Calculated properties

HSE06+D3(BJ) gives TlGaSTe (space group P3m1) (biaxially strained by +1% in the (0001) plane) a calculated E_gap of 0.0 eV.
r²SCAN gives CsRbLiSb (space group P21/m) a Θ_D (elastic) of 128.8 K.